ScInGa2O6 (space group R3)
functional: SevenNet-0 (machine-learned potential)
formation energy per atom: -2.2 eV atom⁻¹

α-manganese monotelluride (space group P6₃/mmc, No. 194), -3% (0001) biaxial strain
functional: PBE+rVV10L
computed band gap Eg: 0.0 eV
experiment: unstrained MnTe (NiAs type, P63/mmc): band gap 1.27 eV

HfSnSe4 (space group I-4), on the lattice of HfSnS4
functional: DFT-PBE
mean NN distance: 2.536 Å
average distance from the Se site to its 2 nearest neighbors: 2.549 Å

Ge3 Hf1 N8 Si1 Sn1 (space group Pm, No. 6)
functional: DFT (LDA)
remark: doubtful: the differences between the cells may be largely numerical noise or rounding
average electron effective mass: 0.28 m₀

Al3 In1 N6 Sc2 (space group C2/m, No. 12)
functional: PET-OMat-S (machine-learned potential)
Hill shear modulus: 103.7 GPa
Young's modulus (Voigt–Reuss–Hill average): 248.2 GPa
Poisson's ratio (Voigt–Reuss–Hill average): 0.197
polycrystalline longitudinal sound velocity: 7.660 km s⁻¹
S-wave velocity of the polycrystalline material: 4.707 km s⁻¹
ΘD (elastic): 696.8 K

wurtzite SiGe (space group P63mc)
functional: DFT-PBEsol
formation energy per atom: 0.0 eV atom⁻¹

C1 O4 Si1 (space group P2₁, No. 4)
functional: DFT-PBEsol
average electron effective mass: 0.59 m₀

ordered In₀.₅Ga₀.₅S (space group P6̄m2, No. 187), -2.25% strain applied along the [11̄00] axis
functional: HSE06@PBE
computed direct band gap: 1.961 eV